compound & symmetry & functional & result \\
\hline
BeMgGeTe$_4$ & I$\bar{4}$ & r2SCAN & min. optical phonon freq. at Γ (imag. as negative) 58.69 1/cm \\
alpha-SnSe & Pnma & r2SCAN+rVV10 & min. optical phonon freq. at Γ (imag. as negative) 33.96 1/cm \\
LaAgSb & P63/mmc & PBEsol & min. optical phonon freq. at Γ (imag. as negative) 39.09 1/cm; basal-plane ρ$_e$-ph at 300 K 120.6 uOhm cm; e-ph resistivity at 300 K (I ∥ c) 64.17 uOhm cm; λ 0.630; 300 K electron mean free path 2.300 nm \\
W$_2$V$_2$Ge$_3$Si$_5$ & P4mm & PBEsol & min. optical phonon freq. at Γ (imag. as negative) 140.4 1/cm; basal-plane ρ$_e$-ph at 300 K 13.61 uOhm cm; e-ph resistivity at 300 K (I ∥ c) 34.54 uOhm cm; λ 0.186; 300 K electron mean free path 11.52 nm \\